DFT results

At the r2SCAN+rVV10 level, P21/c ZrO2 with 12.5% of the cations replaced by Ga, charge-balanced by O vacancies at 3.12% site concentration (on a (111) polar-phase template at 0% epitaxial strain, in its own energetically favored orientation, one Zr28Ga4O62 quasirandom configuration) (remark: the monoclinic phase is strongly distorted) shows an average Born effective charge of Ga of 3.42 e, an average Born effective charge of Zr of 5.28 e and an average Born effective charge of O of -2.61 e.